We ran r2SCAN (our DFT code) on the +2%-strained Fe(1 ML)/Ni(111) surface with adsorbed oxygen (remark: may be unconverged) and found that its change in work function at 1/4 ML is 0.52 eV.
When O-covered Co(0001) is calculated with the mean of r2SCAN and BEEF-vdW (remark: may be unconverged), the change in work function at 1/4 ML is 0.69 eV.
We ran r2SCAN (our DFT code, free layers: 2, layers: 6, vacuum ang: 20) on O on Hf(0001) under +3% strain (remark: may be unconverged) and found that its change in work function at 1/4 ML is -0.40 eV.
When the monolayer W/Re(0001) surface with adsorbed oxygen is calculated with HSE06 (VASP) (remark: may be unconverged), the change in work function at 1/4 ML is -0.02 eV.
When oxygen on the (111) face of iridium with a layer of rhodium just beneath the top atomic layer is calculated with the mean of r2SCAN and BEEF-vdW (remark: may be unconverged), the change in work function at 1/4 ML is 0.19 eV.
When the -3.5%-strained Re(1 ML)/Ir(111) surface with adsorbed oxygen is calculated with r2SCAN (our DFT code) (remark: may be unconverged), the change in work function at 1/4 ML is -0.05 eV.
We ran HSE06 (our DFT code, free layers: 2, k points: 12, layers: 4) on oxygen on Al(111) (remark: may be unconverged) and found that its change in work function at 1/4 ML is -0.10 eV.
We ran the mean of r2SCAN and BEEF-vdW on O-covered Re(0001) (remark: may be unconverged) and found that its change in work function at 1/4 ML is 0.15 eV.